* zinc orthostannate in P4$_1$22, no. 91, treated as non-magnetic: DFT-r2SCAN computed least direct gap 2.00 eV
* 4H-SiC–a-Ta$_{0.9}$Zr$_{0.1}$O$_{1.49}$N$_{0.64}$ interface: r2SCAN with hybrid band edges (remark: a learned potential made the glass; this method failed a lab check: barrier for electrons) electron barrier -0.292 eV
* zinc telluride (110) covered by indium(101): r2SCAN+rVV10 (remark: this method failed a lab check: work of separation) work of separation 0.424 J/m²
* P63mc PbI2(0001) on P-3m1 CaI2(0001): r2SCAN+rVV10 work of separation 0.183 J/m², shortest distance across 4.24 Å, interface dipole 0.0855 eV
* β-(In$_{0.25}$Ga$_{0.75}$)$_2$O$_3$–β-Al$_{0.5}$In$_{0.25}$Ga$_{1.25}$O$_3$ heterointerface on a ($\bar{2}$01) β-In$_{0.25}$Ga$_{1.75}$O$_3$ substrate: a dielectric-dependent hybrid + SOC (remark: this method failed a lab check: barrier for holes) hole barrier from the first layer into the second 0.0761 eV
* P63mc PbI2(0001) [4H polytype] on P41212 TeO2(100): r2SCAN+rVV10 work of separation 0.216 J/m², shortest distance across 3.66 Å, interface dipole -0.139 eV
* Fm-3m CaO(100) on Fm-3m HoN(100): r2SCAN+rVV10 with HSE06 band edges (remark: 4f levels left out) valence offset (film less substrate) -2.72 eV, conduction offset (film less substrate) 1.76 eV
* gallium nitride–a-Si$_{0.6}$Al$_{0.4}$O$_{1.8}$ interface: r2SCAN with hybrid band edges (remark: a learned potential made the glass; this method failed a lab check: barrier for electrons) electron barrier 4.02 eV